Simulation summary

Al2Ti2O7 [C2/c]
functional: r²SCAN
average volume per atom: 12 Å3/atom

Zn6S5Se [R3m]
functional: r²SCAN
average volume per atom: 20 Å3/atom